Simulation summary

compound & space group & case & functional & result \\
\hline
TaNb2CN2 & Immm, no. 71 & (001) slab, 4.7 Å film & DFT-PBE & computed electronic band gap 0.0 eV \\
Mg3Cd5Zn2S6Se4 & P1, no. 1 & - & TASK & computed electronic band gap 2.9 eV \\
alpha-PbO2 & Pbcn, no. 60 & (100) slab, 7.6 Å film & DFT-PBEsol & VBM depth below vacuum 7.8 eV \\
Sb & - & (0001)-oriented slab, about 7 Å thick, with Sn for the outermost Sb & LDA+SOC & D(E) averaged from about 0.2 eV below to about 0.2 eV above E_F 0.709 states/eV per atom \\